Calculated properties

With r2SCAN, we obtain for Ru₃Os₂ZnSi₄ [P4/mmm, tetragonal] a shear modulus of 95 GPa and a Young's modulus of 254 GPa. With r2SCAN+rVV10, we obtain for Mg₂In₂S₅ [P3̄m1, trigonal] a shear modulus of 20 GPa and a Young's modulus of 52 GPa. Calculations on Mg₇Zn₁₆SnS₂₄ [Pm, monoclinic] with r2SCANh yield a formation energy of -1.16 eV per atom. With RPBE, we obtain for Co₂MnSb (100) [P4/mmm, tetragonal] (slab: large) an adsorption energy of H by RPBE of -0.21 eV, an adsorption energy of S by RPBE of -1.29 eV and an adsorption energy of H less that of S by RPBE of 1.08 eV. With r2SCAN, we obtain for a neutral vacancy on the Au sublattice in Ce₃YAu₈In₄ [R3̄m, rhombohedral] a change of the net moment by a vacancy of 0.03 μB. With the study of doping limits (r2SCAN, against HSE06's band edges), we obtain for BeGa₂SiN₄ [I4̄2m, tetragonal] a n-type doping limit below the conduction-band bottom of 1.17 eV and a p-type doping limit above the valence-band top of 1.98 eV. With r2SCAN, we obtain for α-Zr₅Si₄ (113) a surface energy of 2.04 J/m². With r2SCAN, we obtain for LaCo₂Ga₅ [Immm, orthorhombic] a volume of 16.8 Å³ per atom.